First-principles data

Q: What does r2SCAN+rVV10 give for a surface Ir atom (bonded to 9 Ir, and to Cl of the adsorbate; 1.2 Å below the adsorbate-free surface's top heavy atom; one of 2 alike) beside intact adsorbed InCl3 on (2×2) phase of fcc-site O on Ir(111) at 1/4 ML coverage (coverage 0.98 per nm²) (remark: partly dissociated, with a bond stretched by over 18%)?
A: The smallest bonded Ir–Ir distance is 2.71 Å, the Ir-Ir bond length (max) is 2.74 Å and the length of the Ir-Cl bond to the adsorbed species is 2.38 Å.